Computed values

DFT (PBEsol) predicts that the band of the scissor of AsH2 bonded to Si (one mode per cell) at the reacting site after the step AsH3(g) → AsH2* + H* (at two bonded surface atoms (bare Si and bare Si)) on otherwise H-terminated Si(110) (simulation cell of 1.3 nm²) (remark: the product may have lower forms) has a harmonic normal-mode frequency of 917 1/cm.
r2SCAN meta-GGA predicts that B on Si's site next to S on O's site in α-quartz SiO2 in P3221 (charge +2, C1 symmetry, local vibrational mode: the highest of 2) (remark: its lab check passed, but had no case like this) has a mode frequency (harmonic) of 1486 1/cm and an ω_harm (defect B: ¹¹B → ¹⁰B) of 1533 1/cm.
r2SCAN meta-GGA predicts that In on Hf's site next to interstitial H in monoclinic HfO2 in P21/c (charge 0, C1 symmetry, local vibrational mode: the highest of 2, mainly a stretch of O-H) has a mode frequency (harmonic) of 3573 1/cm, a harmonic vibrational frequency of the deuterated defect (H → D) of 2598 1/cm and a harmonic vibrational frequency with ¹⁸O substituted for ¹⁶O at an O site 0.97 Å from the defect H atom of 3562 1/cm.
rev-vdW-DF2 predicts that the band of the symmetric N-H stretch of hydrogen-bonded NH2 bonded to two Si (one mode per cell) at the reacting site after the step N-MoCl4* + NH3 → N-MoCl3(NH2)* + HCl (earlier: MoCl5 binds at N-H and loses Cl as HCl; one surface proton had also moved) on β-Si3N4(0001) with NH2 and NH coverages of 6.0 and 6.0 nm⁻² (simulation cell of 1.5 nm²) (remark: such values missed their lab check in r2SCAN+rVV10; the product may have lower forms) has a harmonic normal-mode frequency of 2839 1/cm.